First-principles data

Task: estimate the DFT (PBEsol) result for a (10-10)-oriented NiAs-type CuSn surface in No. 194 (10.7 Å thick).
Answer: E_vac − EF 4.43 eV

Q: What does DFT-LDA give for a sheet of NiCrO4 in C2/m (1 layer)?
A: The E_vac − EF is 7.31 eV.

Q: What does DFT (PBEsol) give for a (001)-oriented rock salt lanthanum phosphide surface (12.0 Å thick)?
A: The E_vac − EF is 3.70 eV.

Task: estimate the DFT (PBEsol) result for chlorine incorporated on the selenium sublattice (6-fold site) in a sheet of bismuth triselenide (4.76% Cl-doped, at an in-plane biaxial strain of +1%).
Answer: E_vac − EF 4.45 eV

Task: estimate the DFT (PBE) result for a (100)-oriented tetragonal cobalt zirconium silicide Co2ZrSi2 surface in No. 139 (3.7 Å thick).
Answer: E_vac − EF 4.62 eV

Task: estimate the r2SCAN+SOC result for a (100)-oriented orthorhombic vanadium tungsten molybdenum silicide VWMoSi6 surface in No. 42 (6.8 Å thick).
Answer: E_vac − EF 4.22 eV

Q: What does DFT-LDA give for a (100)-oriented slab of Zr4PtZn intermetallic (approximately 11 Å in thickness, {001}-oriented in the parent tetragonal frame, tantalum in place of the outermost zirconium)?
A: The E_vac − EF is 3.94 eV.

Q: What does DFT (PBE) give for a (11-20)-oriented hexagonal potassium niobium sulfide KNbS2 surface in No. 194 (5.1 Å thick)?
A: The E_vac − EF is 2.83 eV.